Computed values

We ran LAK with a full core hole on r2SCAN geometries on an O atom (neighbours Zn at 1.98 Å (which has 5 O), Zn at 2.05 Å (4 O), In at 2.08 Å (6 O), In at 2.11 Å (5 O)) in amorphous In-Zn-O with In:Zn = 1:1 (defect-free, melt-quenched sample 2, broadened by 1 eV, energy scale aligned to the experimental peak of ZnO) (remark: such values missed their lab check; a learned potential made the glass) and found that its oxygen K-edge XAS onset (0.25 Mb cross-section threshold) is 532.01 eV, its absorption-weighted mean photon energy ⟨E⟩ at the O K edge from 528 to 548 eV is 538.58 eV, its O K-edge XAS peak position (1st of 3 peaks) is 533.3 eV, its position of the 2nd of 3 oxygen K-edge absorption peaks is 535.2 eV and its oxygen K-edge NEXAFS peak position (3rd peak out of 3) is 538.4 eV.
We ran DFT (PBEsol) on the band of the symmetric C-H stretch of CH3 bonded to C (mixed with the antisymmetric C-H stretch of CH3 bonded to O; 2 modes per cell) at the reacting site after the step N-H* + Hf(MeCp)2Me(OMe) → N-Hf(MeCp)2(OMe)* + CH4 on NH2/NH-terminated β-Si3N4(0001) (6.0 NH2 nm⁻², 6.0 NH nm⁻²) (slab model with a cell area of 1.5 nm²) (remark: not checked against measurements; the product may have lower forms) and found that its infrared intensity per cell for polarization perpendicular to the surface is 20 km/mol.